Simulation summary

cubic Ta3ZrC4 (space group Pm-3m, no. 221)
functional: r2SCAN meta-GGA
G-modulus: 223 GPa
modulus of elasticity in tension: 540 GPa
Poisson's ratio: 0.21
calculated density: 12.3 g/cm³
modulus of hydrostatic compression: 311 GPa
A^U: 0.17

orthorhombic Ga4ZnBa3 (space group Pmmn, no. 59)
functional: r2SCAN meta-GGA
Im ε_inter at ħω = 0.5 eV: 22
Im ε_inter at ħω = 0.75 eV: 17
Im ε_inter at ħω = 1 eV: 17
Im ε_inter at ħω = 1.25 eV: 21
Im ε_inter at ħω = 1.5 eV: 20
Im ε_inter at ħω = 2 eV: 19

monoclinic SnGa2Cl8 (space group C2/m, no. 12)
functional: r2SCAN+rVV10
EFG Vzz (Ga): -4.88 ×10²¹ V/m²
(Vxx − Vyy)/Vzz at the Ga site: 0.09
modulus of the gallium nuclear quadrupole coupling e²Qq/h: 20.2 MHz
highest-frequency Ga NQR line: 10.1 MHz
EFG Vzz (Sn): -5.02 ×10²¹ V/m²
(Vxx − Vyy)/Vzz at the Sn site: 0.83

rhombohedral MgAg2CaCl6 (space group R3, no. 146)
functional: r2SCAN shifted to the HSE06 gap
n∞: 1.79
electronic dielectric constant: 3.21
real part of the complex refractive index at 589 nm: 1.82
optical anisotropy Δn in the long-wavelength limit: 0.025
birefringence value (Δn) at λ = 589 nm: 0.027
Abbe no.: 40

CsCl-type ZnSm
functional: r2SCAN meta-GGA
Im ε_inter at ħω = 3 eV: 13
Im ε_inter at ħω = 5 eV: 4.4

thortveitite-type magnesium diarsenate
functional: r2SCAN meta-GGA
number of 4s electrons per arsenic atom in filled states: 0.5
mean energy of the filled arsenic 4s states measured from the valence band edge: -8.47 eV
number of 4p electrons per arsenic atom in filled states: 1.2
mean energy of the filled arsenic 4p states measured from the valence band edge: -4.72 eV
number of 2p electrons per oxygen atom in filled states: 5.1
mean energy of the filled oxygen 2p states measured from the valence band edge: -2.21 eV

Y2Ir9B6 (space group P6/mmm)
functional: r2SCAN meta-GGA
absorptive part ε2 of the interband dielectric function averaged from 800 to 2500 nm: 18

orthorhombic Ir4RhLa2B4 (space group Fmmm, no. 69)
functional: r2SCAN meta-GGA
average partial charge on lanthanum by Bader partitioning: 1.59 e
average partial charge on rhodium by Bader partitioning: -0.50 e
average partial charge on iridium by Bader partitioning: -0.64 e
average partial charge on boron by Bader partitioning: -0.03 e

cubic ZrHf3N4 (space group Pm-3m, no. 221)
functional: HSE06 hybrid DFT
theoretical E_gap: 0.00 eV

monoclinic NbAlSr4O8 (space group P21/c, no. 14)
functional: r2SCAN meta-GGA
E above hull: 5 meV/atom
cohesive energy (E_coh): 6.05 eV per atom
calculated density: 4.87 g/cm³

C10H24N2NiO6 (space group C2)
functional: r2SCAN+rVV10
number of 2p electrons per carbon atom in filled states: 2.7
mean energy of the filled carbon 2p states measured from the valence band edge: -5.53 eV
number of 2p electrons per oxygen atom in filled states: 4.8
mean energy of the filled oxygen 2p states measured from the valence band edge: -4.52 eV

RbK4CuAs2 (space group P63/mmc)
functional: r2SCAN+rVV10
number of 4p electrons per rubidium atom in filled states: 6.0
mean energy of the filled rubidium 4p states measured from the valence band edge: -12.41 eV
number of 3p electrons per potassium atom in filled states: 6.0
mean energy of the filled potassium 3p states measured from the valence band edge: -14.94 eV
number of 3d electrons per copper atom in filled states: 9.8
mean energy of the filled copper 3d states measured from the valence band edge: -2.02 eV